Calculated properties

[r²SCAN+rVV10] Ga-substituted wurtzite Al₀.₆₇Sc₀.₃₃N (33.3% cation-site substitution), stress-free, one quasi-random Sc16Al16Ga16N48 cell: effective coordination of Al atoms = 4.0, average bond length of Al = 1.905 Å, effective coordination of Ga atoms = 4.0, average bond length of Ga = 1.961 Å, effective coordination of Sc atoms = 4.0, average bond length of Sc = 2.075 Å
[r²SCAN+rVV10] tetragonal (P42/nmc) ZrO2 with Al on 9.38% of the cation sites and V on 9.38% of the cation sites, stress-free, one quasi-random Zr26Al3V3O64 cell (remark: the tetragonal cell is distorted, and is tetragonal only on average): effective coordination of Al atoms = 4.5, average bond length of Al = 1.864 Å, effective coordination of Zr atoms = 6.3, average bond length of Zr = 2.130 Å, effective coordination of V atoms = 4.4, average bond length of V = 1.798 Å
[r²SCAN+rVV10] Al/Ta co-doped orthorhombic Pbcn HfO₂ with 6.25% Al and 6.25% Ta on the cation sites, stress-free, one quasi-random Hf28Al2Ta2O64 cell: effective coordination of Al atoms = 5.9, average bond length of Al = 1.954 Å, effective coordination of Hf atoms = 5.8, average bond length of Hf = 2.077 Å, effective coordination of Ta atoms = 5.8, average bond length of Ta = 1.983 Å